LDA predicts that ThGeSe [I4/mmm, No. 139] (remark: doubtful: it includes the strain energy of another functional's geometry) has an E_f of -1.31 eV atom⁻¹.

GGA-PBEsol gives NbTiGe2 [Cmmm, No. 65] an E_f of -0.41 eV atom⁻¹.

PET-OMat-S (machine-learned potential) gives an atomically thin sheet of Sn3S2Te2Se2 an E_f of -0.26 eV atom⁻¹.

rev-vdW-DF2 gives an atomically thin sheet of MnGeCl6 [R3, No. 146] (thickness 1 layer) an E_f of -0.96 eV atom⁻¹.

optB88-vdW gives Nb6SiC2N3 [Amm2, No. 38] (remark: doubtful: it includes the strain energy of another functional's geometry) an E_f of -0.63 eV atom⁻¹.

LDA predicts that PbBi3K2 [R-3m, No. 166] (remark: doubtful: it includes the strain energy of another functional's geometry) has an E_f of -0.33 eV atom⁻¹.

SCAN predicts that SnGeSi4O12 [C2, No. 5] (remark: doubtful: it includes the strain energy of another functional's geometry) has an E_f of -2.57 eV atom⁻¹.

GGA-PBEsol predicts that NbZrCN [R3m, No. 160] has an E_f of -1.23 eV atom⁻¹.

r2SCAN+D3(BJ) predicts that Tl3AlGa2Se5Te [Cm] has an E_f of -0.48 eV atom⁻¹.

WC predicts that Ga3Al3AsP5 [Cm, No. 8] has an E_f of -0.48 eV atom⁻¹.

GGA-PBEsol gives GeSc2SeTeS2 [Imm2] an E_f of -1.19 eV atom⁻¹.

GGA-PBE predicts that Sn2GeSiO8 [Pmmm, No. 47] (remark: doubtful: it includes the strain energy of another functional's geometry) has an E_f of -1.73 eV atom⁻¹.

GGA-PBEsol gives La2SeO6 [C2/c, No. 15] an E_f of -2.45 eV atom⁻¹.

GGA-PBEsol gives tetragonal MoO2 an E_f of -1.82 eV atom⁻¹. Measurements on it find a formation enthalpy of -130 kcal/mol (tetragonal, TiO2 type, 298 K).

BLYP gives RhLiRb2Cl6 [P-3m1, No. 164] (remark: doubtful: it includes the strain energy of another functional's geometry) an E_f of -1.47 eV atom⁻¹.

r2SCAN+D3(BJ) gives VOCl [Pmmn, No. 59] an E_f of -2.22 eV atom⁻¹. As measured, it has a formation enthalpy of -149 kcal/mol (TiOCl type, single crystal, recommended value).

GGA-PBE gives zircon-type ScAsO4 [I41/amd, No. 141] an E_f of -2.23 eV atom⁻¹.

r2SCAN+D3(BJ) predicts that ZnMgSe2 [R3m, No. 160] has an E_f of -1.13 eV atom⁻¹.

GGA-PBEsol predicts that SrCa3Mg8 [P3m1] has an E_f of -0.11 eV atom⁻¹.

PET-OMAD-S (machine-learned potential) gives AlGa3As4 [Pm, No. 6] an E_f of -0.33 eV atom⁻¹.

GGA-PBEsol gives Fe3Mn3HfSi4Ge2 [P1, No. 1] (remark: not the ground state) an E_f of -0.51 eV atom⁻¹.

PET-OMat-S+D3(BJ) (machine-learned potential) gives an atomically thin sheet of Bi2Sb2SeTe5 [Pm, No. 6] (thickness 1 layer) an E_f of -0.12 eV atom⁻¹.

RPBE predicts that Al4ZrBaSi3Ge [Pm, No. 6] (remark: doubtful: it includes the strain energy of another functional's geometry) has an E_f of -0.17 eV atom⁻¹.

GGA-PBEsol gives In3AlP2As2 [Pm, No. 6] an E_f of -0.27 eV atom⁻¹.

LDA gives Ga3Te2Se [C2/m, No. 12] an E_f of -0.40 eV atom⁻¹.

PET-OMat-S (machine-learned potential) gives AlTa [P-6m2, No. 187] an E_f of -0.17 eV atom⁻¹. As measured, AlTa (phase not stated) has a formation enthalpy of -19.2 kcal/mol (298 K).

PW91 gives In2BAs3 [Imm2, No. 44] an E_f of -0.02 eV atom⁻¹.

r²SCAN gives Si2SnC [P31m, No. 157] an E_f of 0.34 eV atom⁻¹.

GGA-PBEsol gives SnTiGe4O12 [C2, No. 5] an E_f of -1.94 eV atom⁻¹.

GGA-PBE predicts that Co2RhRu [P4/mmm, No. 123] has an E_f of 0.12 eV atom⁻¹.

PET-OMAD-S (machine-learned potential) predicts that GaBAsSb [R3m, No. 160] has an E_f of 0.07 eV atom⁻¹.

r²SCAN gives TaAlMgSrO6 [F-43m, No. 216] (remark: doubtful: it includes the strain energy of another functional's geometry) an E_f of -3.01 eV atom⁻¹.